Simulation summary

scandium aluminum chromium oxide (Sc2AlCrO6) in No. 146 by r2SCAN+U → nearest neighbours (Al–O) 1.88 Å, nearest neighbours (Cr–O) 1.97 Å, nearest neighbours (Sc–O) 2.05 Å
Cu2GeSe2S in No. 44 by r²SCAN → nearest neighbours (Cu–S) 2.26 Å, nearest neighbours (Ge–Se) 2.37 Å
C7H6Cl3NO3 in No. 19 by r2SCAN+rVV10 → nearest neighbours (C–H) 1.09 Å, nearest neighbours (C–O) 1.20 Å, nearest neighbours (C–N) 1.39 Å, nearest neighbours (C–C) 1.51 Å, nearest neighbours (C–Cl) 1.77 Å
Rb2WF7 in Pmn21 by r2SCAN+U → nearest neighbours (W–F) 1.94 Å, nearest neighbours (Rb–F) 2.81 Å
bismuth tantalum oxide (Bi4Ta3O14) in No. 15 by r²SCAN → nearest neighbours (Ta–O) 1.91 Å, nearest neighbours (Bi–O) 2.19 Å
intermetallic Ca3Ga2Sn4 in No. 12 by r²SCAN → nearest neighbours (Ga–Sn) 2.76 Å, nearest neighbours (Ca–Sn) 3.13 Å, nearest neighbours (Ca–Ga) 3.28 Å
cesium neptunium vanadium sulfide (Cs4Np3VS8) in No. 166 by r2SCAN+rVV10 → nearest neighbours (V–S) 2.67 Å, nearest neighbours (Np–S) 2.78 Å, nearest neighbours (Cs–S) 3.42 Å
intermetallic SrPdBi in No. 194 by r2SCAN+rVV10 → nearest neighbours (Pd–Bi) 2.69 Å, nearest neighbours (Sr–Pd) 3.51 Å
cesium mercury fluoride (CsHg2F8) in No. 71 by r²SCAN → nearest neighbours (Hg–F) 1.96 Å, nearest neighbours (Cs–F) 3.03 Å
ruthenium tin antimonide (RuSnSb6) in No. 12 by r2SCAN+rVV10 → nearest neighbours (Ru–Sb) 2.61 Å, nearest neighbours (Sb–Sb) 2.85 Å, nearest neighbours (Sn–Sb) 2.91 Å
NiMn4O8 in C2/m by r2SCAN+U → nearest neighbours (Mn–O) 1.90 Å, nearest neighbours (Ni–O) 1.98 Å
ScSe2I2 in No. 2 by r2SCAN+rVV10 → nearest neighbours (Se–Se) 2.26 Å, nearest neighbours (Sc–Se) 2.81 Å, nearest neighbours (Sc–I) 2.86 Å